Within DFT-PBEsol, a neutral vacant nickel site (VNi) (next to 4 Al, 5 Co and 3 Ni) in monoclinic Co2Ni3Al2 in #12 (calculated in a cell of 28 atoms) is found to have an electronic DOS in a window of about ±0.4 eV centered on the Fermi energy of 0.899 states/eV per atom, a spin polarization P close to the Fermi level of -36.92 %, a total magnetization of the cell of 12.27 μ_B and a highest spin magnetic moment among all atomic sites of 1.367 μ_B.